DFT results

r²SCAN predicts that tetragonal K$_{2}$HgSnSe$_{4}$ [#121] has a lowest optical-branch frequency at the BZ center (negative for an imaginary mode) of 35.99 1/cm, an ε$_{∞}$ (isotropic average) of 5.741 and a n$_{avg}$ (long-wavelength limit, mean over directions) of 2.396.
PET-OMat-S (machine-learned potential) predicts that Mo2Ru4AgAl [R-3m] (-2.4% uniaxial strain along [0001]) has a mean atomic volume of 14.5 A^3/atom.